Calculated properties

Crystal & Space group & Case & Method & Remark & Result \\
\hline
Os & P63/mmc & under +1.5% of biaxial strain in the (0001) plane & r²SCAN & - & density of states within about 0.4 eV of the Fermi energy 0.586 states/eV per atom \\
Mo$_{3}$Ru$_{6}$Co & P3m1 & Cr-on-Mo substitution (site 1 of 3), doped with 16.7% chromium & r²SCAN & - & density of states within about 0.4 eV of the Fermi energy 0.925 states/eV per atom; spin polarisation in the vicinity of the Fermi level -4.65 %; highest spin magnetic moment among all atomic sites 2.342 μ_B \\
Ti$_{3}$AlC & R$\bar{3}$m & B-on-C substitution, 1/7 substitution & r²SCAN & - & density of states within about 0.4 eV of the Fermi energy 0.604 states/eV per atom \\
WGe$_{2}$ & I4/mmm & Sn-on-Ge substitution, 1/18 substitution & optB86b-vdW & - & density of states within about 0.4 eV of the Fermi energy 0.270 states/eV per atom \\
FeAl2O4 & Fd-3m & Bi substituting for Fe, 1 in 4 & PBE+U & doubtful & density of states within about 0.4 eV of the Fermi energy 0.166 states/eV per atom; spin polarisation in the vicinity of the Fermi level -44.32 % \\
Ga3AsSb2 & P3m1 & Se substituting for Sb (site 2 of 2), 1 in 8 & GGA-PBEsol & - & density of states within about 0.4 eV of the Fermi energy 0.126 states/eV per atom \\
TaSiAs & P4/nmm & Hf-on-Ta substitution, 1/8 substitution & TPSS & - & density of states within about 0.4 eV of the Fermi energy 0.249 states/eV per atom \\
IrPtO$_{4}$ & Cmmm & - & SCAN & - & density of states within about 0.4 eV of the Fermi energy 0.329 states/eV per atom; spin polarisation in the vicinity of the Fermi level -28.20 %; highest spin magnetic moment among all atomic sites 0.536 μ_B \\
pyrite-type PdSb$_{2}$ & - & Ge-on-Sb substitution, doped with 12.5% germanium & GGA-PBEsol & - & density of states within about 0.4 eV of the Fermi energy 0.399 states/eV per atom \\
hP12-WB$_{2}$ & P6$_{3}$/mmc & O-on-B substitution (site 3 of 3), doped with 12.5% oxygen & WC & - & density of states within about 0.4 eV of the Fermi energy 0.342 states/eV per atom \\
NbMoS4 & P-6m2 & N substituting for S (next to 3 Nb), 1 in 16 & GFN1-xTB (tight binding) & doubtful: it relaxed to a cell whose proportions differ from the given one's by over 8% & density of states within about 0.4 eV of the Fermi energy 0.401 states/eV per atom \\
W7Mo & C2/m & - & GGA-PBEsol & - & density of states within about 0.4 eV of the Fermi energy 0.501 states/eV per atom \\
ordered Hf$_{0.5}$Ti$_{0.5}$C & R$\bar{3}$m & - & GGA-PBEsol & - & density of states within about 0.4 eV of the Fermi energy 0.159 states/eV per atom \\
Zr$_{2}$CSe & R$\bar{3}$m & Pb-on-Zr substitution, 1/14 substitution & AM05 & - & density of states within about 0.4 eV of the Fermi energy 0.298 states/eV per atom \\
cubic perovskite SrNbO$_{3}$ & - & - & r²SCAN & - & density of states within about 0.4 eV of the Fermi energy 0.250 states/eV per atom \\
ordered Zr$_{0.5}$Ti$_{0.5}$Si$_{2}$ & F222 & W-on-Ti substitution, doped with 16.7% tungsten & LDA & - & density of states within about 0.4 eV of the Fermi energy 0.334 states/eV per atom \\
VSnTe4 & P2/m & neutral Sn vacancy, 24-atom cell & r²SCAN+rVV10 & - & density of states within about 0.4 eV of the Fermi energy 0.618 states/eV per atom; spin polarisation in the vicinity of the Fermi level 3.65 %; total spin magnetic moment of the cell 0.184 μ_B; highest spin magnetic moment among all atomic sites 1.826 μ_B \\
TaMoCo6 & P4/mmm & W substituting for Ta, 1 in 4 & GGA-PBEsol & - & density of states within about 0.4 eV of the Fermi energy 0.908 states/eV per atom \\
α′-Ag3In & Pm-3m & neutral In-on-Ag antisite, 32-atom cell & r²SCAN & doubtful & density of states within about 0.4 eV of the Fermi energy 0.301 states/eV per atom \\
Ti$_{7}$PtSi$_{8}$ & Pm & - & r²SCAN & - & density of states within about 0.4 eV of the Fermi energy 0.532 states/eV per atom \\
BaIr2P2 & I4/mmm & S substituting for P, 1 in 10 & GGA-PBEsol & - & density of states within about 0.4 eV of the Fermi energy 0.463 states/eV per atom \\
Hf$_{2}$P$_{3}$I$_{3}$ & Pm & Se-on-I substitution (next to 4 Hf), doped with 8.33% selenium & rev-vdW-DF2 & - & density of states within about 0.4 eV of the Fermi energy 0.240 states/eV per atom \\
TiCd & P4/nmm & - & GGA-PBEsol & - & density of states within about 0.4 eV of the Fermi energy 0.659 states/eV per atom \\
GeSiCSn & Pm & - & r²SCAN & - & density of states within about 0.4 eV of the Fermi energy 0.081 states/eV per atom \\
Mg5AlIn & C2/m & - & GGA-PBE & - & density of states within about 0.4 eV of the Fermi energy 0.376 states/eV per atom; E$_{mix}$ (ref. Mg$_{5}$In$_{2}$ and Mg$_{5}$Al$_{2}$, both C2/m) -2.688 meV atom⁻¹ \\
CoPtNi & P3m1 & Ir-on-Pt substitution, 1/9 substitution & r²SCAN & - & density of states within about 0.4 eV of the Fermi energy 0.992 states/eV per atom; spin polarisation in the vicinity of the Fermi level -66.72 %; total spin magnetic moment of the cell 27.13 μ_B; highest spin magnetic moment among all atomic sites 2.114 μ_B \\
D022 NbAl$_{3}$ & - & - & GGA-PBEsol & - & density of states within about 0.4 eV of the Fermi energy 0.155 states/eV per atom \\
CoSi2 & I4/mmm & Ni substituting for Si, under -0.8% of biaxial strain in the (001) plane, 1 in 16 & GGA-PBEsol & - & density of states within about 0.4 eV of the Fermi energy 0.422 states/eV per atom \\
HfZr$_{4}$TiN$_{6}$ & Cm & - & r²SCAN+SOC & - & density of states within about 0.4 eV of the Fermi energy 0.282 states/eV per atom \\
SrAg$_{5}$ & P6/mmm & - & revPBE & - & density of states within about 0.4 eV of the Fermi energy 0.396 states/eV per atom \\
MnFePd3Ni3 & Pmmm & - & LDA & - & density of states within about 0.4 eV of the Fermi energy 0.865 states/eV per atom; spin polarisation in the vicinity of the Fermi level -23.24 %; highest spin magnetic moment among all atomic sites 3.641 μ_B \\
Al$_{4}$N$_{2}$SbP & Pm & - & GGA-PBEsol & - & density of states within about 0.4 eV of the Fermi energy 0.122 states/eV per atom \\